formula & case & method & remark & Ta 4f7/2 chemical shift referenced to the substrate's own Ta 4f7/2 line [eV] \\
\hline
bare θ-TaN(0001), ending in Ta & surface Ta atom (bonded to H and 3 N, and to O of the adsorbate; level with the adsorbate-free surface's top heavy atom) beside reacted hexafluoroacetylacetone (enol) (split into C5HF6O2 (on Ta) and H (on Ta)), coverage 1.12 per nm² & PBEsol ΔSCF on r2SCAN+rVV10 geometries & its lab check passed, but had no case like this; the surface is metastable, as it has a lower form; other products may be lower & -0.27 \\